Computed values

r2SCAN+rVV10 predicts that Mn2Sb6Se11 (P-3m1, no. 164) has a formation energy per atom of -0.39 eV per atom.